Simulation summary

Calculations on atomic F adsorbed on bare Pt(111) (coverage 0.94 per nm²) with r2SCAN+rVV10 (remark: the program warned about an electronic state) yield an E_def(surface) of 0.04 eV, an adsorbate-surface interaction energy E_int at the adsorbed geometry of -3.00 eV, a ΔE_c,nl on adsorption (nonlocal dispersion term) of -0.08 eV, a change in zero-point energy upon adsorption of 0.04 eV and a highest adsorbate harmonic frequency of 514 1/cm.
With HSE06 hybrid DFT, we obtain for interstitial H in alpha-AlF3 in R-3c (remark: the host's gap may be too narrow) a (+/0) thermodynamic transition level above the valence band edge of 6.87 eV, a donor ionization energy (+/0) of 3.66 eV, an acceptor ionization energy (0/-) of 7.86 eV and a (0/-) thermodynamic transition level below the conduction band edge of 2.68 eV.
Calculations on Si substituting for Ti at the coincidence interface of C54 TiSi2(001) with bcc Ta(110) (one antisite atom per 1.18 nm², matched at 6:15 surface cells, rotated by 10.7°, Ta strained by 1.6% and 0.2%, with a the shortest axis and c the longest) with r2SCAN meta-GGA (remark: this method missed its lab check; an idealized interface, with no sites tried inside the Ta; the conductor would break within itself first) yield a change in work of separation per antisite atom from the Rice–Wang model, antisite on the TiSi₂ fracture surface, negative for embrittlement of -0.38 eV and a change in the work of separation per unit area, antisite atom on the TiSi₂ fracture surface of -0.05 J m-2.
Calculations on a free-standing (011) film of 8 cation layers cut from polar orthorhombic (Pca21) HfO2 (polar axis c, with 1 × (O replaced by NH) on each face per 37 Å² cell) with r2SCAN+rVV10 (remark: not checked against measurements; it may have no barrier to the lower form; only metastable) yield an average bond length of 2-fold coordinated O at the negative polar surface of 2.04 Å, a mean Bader charge on O atoms coordinated to 2 cations on the negatively poled surface of -1.30 e, an average bond length of 3-fold coordinated O at the negative polar surface of 2.11 Å, a mean Bader charge on O atoms coordinated to 3 cations on the negatively poled surface of -1.31 e, a d_avg(OH–cation) for 2-fold coordination at the negative polar surface of 2.20 Å and an average QTAIM charge of OH with 2 cation neighbors at the surface with negative polarization charge of -0.71 e.
With LAK, we obtain for hcp Re in P63/mmc (r2SCAN structure) (remark: the lattice has imaginary phonons at 295 K in one or more functionals) an a-axis ρ₀λ figure of merit in the constant-mean-free-path approximation of 7.95 ×10⁻¹⁶ Ω m², a ρλ along the c axis at constant λ of 4.65 ×10⁻¹⁶ Ω m² and a ρ_0λ from the directionally averaged conductivity in the constant-mean-free-path approximation of 6.43 ×10⁻¹⁶ Ω m².
Calculations on the etch step *RuOCl2 + *Cl → RuOCl3(g) (the Ru is an adatom, and takes Cl from the terrace) on Ru(0001) with 4.0 Cl per nm² on its terrace (1.01 nm² cell) with rev-vdW-DF2//r2SCAN+rVV10 (remark: not checked against measurements; the open-shell product is less sure; the saddle may be that of another motion) yield a maximum energy climb along the path through desorption, from any state to a later one of 5.52 eV.
With HSE06 (partly with r2SCAN force constants) + T-matrix and Boltzmann transport, we obtain for a Se-on-O substitution in B1 MgO (electrically neutral) (remark: the same calculation in r2SCAN missed its lab check) a defect density required to reduce the lattice thermal conductivity by 10% at 300 K of 1.8e+19 cm⁻³ and a defect density required to reduce the lattice thermal conductivity by 50% at 300 K of 3.2e+20 cm⁻³.
Calculations on a Ru-on-Al substitution in tetragonal Al₂Cu in I4/mcm (element-rich limits at μ_i = μ_i(pure element) or where a vacancy formation energy reaches zero, other compounds neglected) with RPBE on r2SCAN geometries (remark: not checked against measurements) yield a solution energy of Ru under Cu-rich conditions, relative to bulk Ru of -0.02 eV and a solution energy of Ru under Al-rich conditions, relative to bulk Ru of 0.21 eV.
With RPBE + transition-state theory with a kT/h prefactor, we obtain for regular network Zn-O bond near the interface of a-InGaZn₄O₇ with an a-HfO₂ overlayer (1.9 Å into the amorphous InGaZn4O7 from interface 2, total charge 0, reaction: Zn-O + H2 → Zn-H + H-O) (remark: one path at one site in one model; may include a change elsewhere in the stack; not checked against measurements) a log10(k_f/s⁻¹) with zero-point energy correction at 125 °C of 3.5 and a log10(k_f/s⁻¹) with zero-point energy correction at 400 °C of 7.6.
With PBE0-D3(BJ)/SMD//B3LYP-D4, we obtain for Ge–Si bond cleavage in GeH₃-SiH₃ (a cluster model of SiGe) by OH⁻ in aqueous solution (3 additional explicit water molecules, 1 M etchant, direct pathway without adduct formation) (remark: this method missed its lab check; the change with temperature is unreliable; ωB97M-V's barriers for Ge and SiGe are far above those from measured etch rates) a log10 of the Eyring rate constant per bond (s⁻¹) at 80 °C and 1 M etchant of -5.2.
Calculations on the gas-phase reaction W(NtBu)2Br2 → W(NtBu)2Br + Br with a collision-limit estimate on r2SCAN-D4//PBE0-D3(BJ) (remark: not checked against measurements) yield a log10 k_∞ (s⁻¹), upper bound, 200 °C of -24.6, a log10 k_∞ (s⁻¹), upper bound, 300 °C of -17.1 and a log10 k_∞ (s⁻¹), upper bound, 400 °C of -11.9.
With B3LYP-D4/C-PCM, we obtain for the second transition state in the aqueous cleavage of the Si-Br bond of SiH(SiH3)2-Br (a cluster model of silicon after a halogen's etch) by water (3 further explicit waters, in pure water, associative path; at this point: Si-Br breaks and H transfer) a length of the Si–Br bond to the leaving group of 2.906 Å and a modulus of the imaginary frequency ω_i of 489 1/cm.
Calculations on Ag transport along the Σ7 symmetric tilt grain boundary of fcc Au (boundary plane (321), tilt axis [1̄11]) with DFT (PBEsol) (remark: the same calculation in r2SCAN missed its lab check) yield a relative stability of substitutional Ag (energy above the lowest-energy Ag state there) of 0.00 eV, an energy difference between the substitutional Ag–vacancy pair on Au sites and the most stable state of Ag there of 0.35 eV and an excess energy of interstitial or interstitialcy Ag over the most favorable Ag state there of 0.77 eV.
Calculations on hcp Cd (r²SCAN geometry) with HSE06 + Boltzmann transport with a constant relaxation time (remark: the same calculation in r2SCAN missed its lab check on Hall coefficients for a constant mean free path; the mean Hall coefficient's sign depends on the scattering that is assumed) yield an ordinary Hall coefficient R_0 at 295 K in a weak field parallel to a (negative for electron-like carriers) of -0.929 ×10⁻¹⁰ m³/C, a low-field ordinary Hall coefficient R_H at 295 K for B ∥ c of 1.53 ×10⁻¹⁰ m³/C and an ordinary Hall effect (OHE) coefficient averaged over orientations at 295 K (weak field, negative for electrons) of -0.109 ×10⁻¹⁰ m³/C.
Calculations on a Zn atom (bonded to 5 O; 3.95 Å from the defect) at interstitial H (charge -1; as H on metal; nearest metals Ga at 1.6 Å, In at 2.5 Å, Zn at 3.3 Å, Zn at 3.3 Å and In at 3.3 Å) in a-InGaZnO (In:Ga:Zn = 2:2:1) with LAK on r2SCAN geometries (remark: such values missed their lab check; a learned potential made the glass; usually not the lowest form at this charge) yield a ⁶⁷Zn quadrupolar coupling constant C_Q of 8.2 MHz.
With r2SCAN meta-GGA, we obtain for an O atom (bonded to 1 In and 3 Zn; 2.86 Å from the defect) at interstitial H (charge -1; as a hydroxyl; nearest metals Zn at 2.3 Å, Zn at 2.3 Å, Zn at 2.5 Å, In at 2.6 Å and Ga at 2.7 Å) in amorphous In-Ga-Zn oxide (In:Ga:Zn = 5:1:6) (remark: not checked against measurements; a learned potential made the glass; it may ionize in a larger cell; metals trap two of the electrons, and in HSE06 such forms are almost never as stable as charge +1; includes a lasting rearrangement of the glass; without the cell's charged background, about 0.2 eV higher per unit of positive charge; with the core hole its sign may differ) an O 1s binding energy shift without final-state effects, relative to the O average in the defect-free film of 0.01 eV and an initial-state contribution to the O 1s binding energy shift, referenced to the same atom with no defect present of 0.36 eV.